crystal  symmetry  case  theory  remark  γ_surf [J m-2]
trigonal ordered Mg0.25Zn0.75S  P3m1, no. 156  (11-20) face, 7.7 Å thick film  RPBE  doubtful: it includes the strain energy of another functional's geometry  0.34
AuGa  Pnma  (001) surface, 12.6 Å film  PBEsol+D3  doubtful: it includes the strain energy of another functional's geometry  1.52
monoclinic W3GeSi5  C2, no. 5  (001) face, 6.6 Å thick film  DFT (LDA)  doubtful: it includes the strain energy of another functional's geometry  2.36
monoclinic Ba2ZnO3  C2/c, no. 15  (001) face, 6.2 Å thick film  revTPSS  doubtful: it includes the strain energy of another functional's geometry  0.75
m-HfO2  -  (010) face, 5.2 Å thick film  DFT-PBEsol  -  2.69
15R-ZnS  -  (11-20) face, 5.8 Å thick film  PET-MAD-S 1.6 (machine-learned potential)  -  0.57
rhombohedral ordered CdS0.2Te0.8  R3m, no. 160  (11-20) face, 4.5 Å thick film  DFT-PBE  doubtful: it includes the strain energy of another functional's geometry  0.15
chalcopyrite CuGaSe2  I-42d  (110) surface, 4.0 Å film  DFT-PBEsol  -  0.37
trigonal Pb3SSeTe  P3m1, no. 156  (11-20) face, 8.7 Å thick film  DFT-r2SCAN  doubtful: it includes the strain energy of another functional's geometry  0.27
PtCuAl4  I422  (100) surface, 12.2 Å film  DFT-PBEsol  -  1.56
ZnSiCS  R3m  (11-20) surface, 9.9 Å film  PET-OMat-S (machine-learned potential)  -  0.66
Cs2PtH3F3  Fmm2  (110) surface, 12.4 Å film  DFT-r2SCAN  -  0.17
Ni2GeSi  Pmm2  (110) surface, 9.0 Å film  DFT-PBE  doubtful: it includes the strain energy of another functional's geometry  0.81
monoclinic ordered In0.6Ga0.4As  Cm, no. 8  (010) face, 6.4 Å thick film  DFT-PBE  -  0.50
monoclinic ordered PdGe0.5Si0.5  P2_1, no. 4  (100) face, 14.8 Å thick film  PW91  doubtful: it includes the strain energy of another functional's geometry  0.61
tetragonal Sr2MnO4  I4/mmm, no. 139  (001) face, 12.5 Å thick film  DFT-PBE  not the ground state  0.53